{"compound": "scandium digermanide", "space_group": "Cmcm", "method": "r2SCAN, from the Fermi surface", "mean plasma frequency [eV]": 5.54}